Computed values

Formula & Space group & Method & Longest distance from Zn to its first shell of neighbours [Å] \\
\hline
orthorhombic ordered ZnS$_{0.25}$Se$_{0.5}$Te$_{0.25}$ & Pmm2, No. 25 & GGA-PBEsol & 2.577 \\